{"compound": "the gas-phase dissociative electron attachment e⁻ + BCl2(OMe) → BCl(OMe) + Cl⁻", "method": "B2GP-PLYP-D3(BJ)//ωB97X-D3(BJ)", "remark": "not checked against measurements", "thermochemical threshold energy at 0 K [eV]": 1.56}
{"compound": "gas-phase ion-pair formation e⁻ + InMe(OH2) → InMe⁻ + H2O⁺ + e⁻", "method": "PBE0-D3(BJ)//ωB97X-D3(BJ)", "remark": "not checked against measurements", "thermochemical threshold energy at 0 K [eV]": 12.40}
{"compound": "the gas-phase dissociative ionization e⁻ + GeH2(AsH3) → GeH2 + AsH3⁺ + 2 e⁻", "method": "B2GP-PLYP-D3(BJ)//ωB97X-D3(BJ)", "remark": "not checked against measurements", "thermochemical threshold energy at 0 K [eV]": 10.38}
{"compound": "the gas-phase ion-pair formation e⁻ + TaCl5(C2H4) → TaCl5⁻ + C2H4⁺ + e⁻", "method": "ωB97M-V//ωB97X-D3(BJ)", "remark": "not checked against measurements", "thermochemical threshold energy at 0 K [eV]": 7.81}
{"compound": "the gas-phase ion-pair formation e⁻ + AlHBr2 → AlBr2⁺ + H⁻ + e⁻", "method": "PBE0-D3(BJ)//ωB97X-D3(BJ)", "remark": "not checked against measurements", "thermochemical threshold energy at 0 K [eV]": 10.35}
{"compound": "neutral F loss channel in DEA to gaseous CF3CH2OCF2CHF2 leaving CHF2CFOCH2CF3⁻ as a loosely bound complex", "system": "parent molecule: 1,1,2,2-tetrafluoroethyl 2,2,2-trifluoroethyl ether", "method": "B2GP-PLYP-D3(BJ)//ωB97X-D3(BJ)", "remark": "not checked against measurements", "thermochemical threshold energy at 0 K [eV]": 1.80}
{"compound": "the gas-phase dissociative ionization e⁻ + InH2(OSiMe3) → InH(OSiMe3)⁺ + H + 2 e⁻", "method": "B2GP-PLYP-D3(BJ)//ωB97X-D3(BJ)", "remark": "not checked against measurements", "thermochemical threshold energy at 0 K [eV]": 9.57}
{"compound": "the gas-phase dissociative ionization e⁻ + CuCl2 → CuCl + Cl⁺ + 2 e⁻", "method": "r2SCAN-D4//ωB97X-D3(BJ)", "remark": "not checked against measurements; the double hybrid and the other functionals disagree", "thermochemical threshold energy at 0 K [eV]": 16.23}